DFT results

[r2SCAN] RaZnAsF in P4/nmm: Zn–As nearest-neighbor distance = 2.59 Å, Ra–F nearest-neighbor distance = 2.71 Å
[r2SCAN] TiPdIn in P63/mmc: Pd–In nearest-neighbor distance = 2.67 Å, NN Ti–Ti separation = 2.82 Å